AlPtW3Mo2Ti [P1]
functional: rev-vdW-DF2
remark: doubtful: it includes the strain energy of another functional's geometry
mixing energy relative to TiMo5PtAl and TiW5PtAl in the Pmm2 structure: 1.817 meV per atom